DFT results

Magnesium incorporated on the gallium sublattice in Ga3AlO6 (space group P-1, #2) (2i, frac. coords. 0.08 0.32 0.19, growth conditions minimizing the defect's E_form) was studied in r2SCAN with HSE06 band edges (remark: further charges may be stable), where its formation energy with Fermi level at valence band top (charge 0) equals 1.78 eV and its formation energy with Fermi level at valence band top (charge -1) equals 3.12 eV. The mercury vacancy in Hg3BeTe4 (space group I-42m, #121) (Wyckoff 2a (0, 0, 0), at the chemical potential limit that most favors the defect) was studied in r2SCAN+rVV10 with HSE06 band edges, where its formation energy with Fermi level at valence band top (charge +2) equals 1.52 eV, its formation energy with Fermi level at valence band top (charge 0) equals 1.37 eV, its formation energy with Fermi level at valence band top (charge -1) equals 1.39 eV and its formation energy with Fermi level at valence band top (charge -2) equals 1.46 eV.